Task: estimate the HSE06@PBE result for the (11-20) surface of wurtzite GaAs [P6<sub>3</sub>mc] (8.1 Å slab).
Answer: EA 3.57 eV
Experiment gives GaAs (F-43m) an electron affinity of 4.07 eV (300 K).

Q: What does LAK give for the (010) surface of ordered Hf<sub>0.5</sub>Ti<sub>0.5</sub>O<sub>2</sub> [Pc] (15.8 Å slab)?
A: The EA is 4.66 eV.

Q: What does GGA-PBEsol give for the (100) surface of ordered In<sub>0.4</sub>Ga<sub>0.6</sub>As [I-4m2] (8.2 Å slab)?
A: The EA is 4.00 eV.

Q: What does PBEsol+D3(BJ) give for the (11-20) surface of AlGaO<sub>3</sub> [R3c] (4.9 Å slab)?
A: The EA is 4.79 eV.

Q: What does r²SCAN give for the (10-10) surface of wurtzite AlAs (10.5 Å slab)?
A: The EA is 3.69 eV.
As measured, AlAs (F-43m) has an electron affinity of 3.5 eV (300 K).

Task: estimate the HSE03 result for a 2D sheet of Hf<sub>2</sub>S<sub>2</sub>SeTe.
Answer: EA 4.76 eV

Task: estimate the DFT-LDA result for the (010) surface of Pb4SnSe5 [R-3m] (8.6 Å film).
Answer: EA 4.04 eV

Task: estimate the GGA-PBEsol result for the (11-20) surface of CdGeO<sub>3</sub> [R-3c] (7.9 Å slab).
Answer: EA 5.58 eV

Task: estimate the vdW-DF-C09 result for the (110) surface of ordered Hf<sub>0.5</sub>Zr<sub>0.5</sub>O<sub>2</sub> [I4<sub>1</sub>/a] (3.6 Å slab).
Answer: EA 2.49 eV

Task: estimate the GGA-PBEsol result for the (11-20) surface of Ga<sub>3</sub>AlP<sub>3</sub>As [R3m] (7.8 Å slab).
Answer: EA 4.27 eV

Task: estimate the HSE06@PBE result for the (100) surface of tetragonal rutile SnO<sub>2</sub> (9.6 Å slab).
Answer: EA 6.46 eV
Measurements on SnO2 (P42/mnm) find an electron affinity of 4.8 eV.

Task: estimate the GGA-PBEsol result for a 2D sheet of Sn<sub>3</sub>S<sub>2</sub>O<sub>4</sub>.
Answer: EA 4.69 eV

Q: What does revPBE give for the (10-10) surface of Pb4S3Se [R-3m] (4.9 Å film)?
A: The EA is 3.15 eV.

Q: What does SCAN give for a 2D sheet of SnCrTe<sub>3</sub>?
A: The EA is 4.62 eV.

Q: What does WC give for the (11-20) surface of ordered ZnSe<sub>0.2</sub>Te<sub>0.8</sub> [R3m] (4.2 Å slab)?
A: The EA is 2.78 eV.

Q: What does GGA-PBEsol give for a sheet of SnPtSe2S2?
A: The EA is 4.74 eV.